Computed values

formula	space group	theory	net magnetic moment μ [μB/atom]
HgCu₂SiTe₄	No. 31	r2SCAN+rVV10	0.00
VTa₂B₃O₁₂	No. 141	r2SCAN meta-GGA	0.00
Al₂Ti₄CO	No. 164	r2SCAN meta-GGA	0.00
Ga₃AlP₄ (gallium aluminum phosphide)	No. 31	HSEsol	0.00